According to LAK on r²SCAN geometries, an O vacancy (charge +1; the missing O was bonded to 3 In and 1 Ga; nearest metals In at 1.8 Å, Ga at 2.0 Å, In at 2.5 Å, In at 2.6 Å and Zn at 3.2 Å) in low-density a-InGaZnO4 model with ρ = 5.53 g·cm⁻³ (remark: not checked against measurements; a learned potential made the glass; this form is never the stable one in HSE06) has an rms width of the whole ESR spectrum from In, Ga and H hyperfine coupling of 187.0 mT, a standard deviation of the complete electron paramagnetic resonance line shape from hyperfine coupling to all indium, gallium and hydrogen nuclei but the single largest contributor of 29.1 mT and a spin-density participation ratio normalised to a cell of about 170 atoms of 0.057.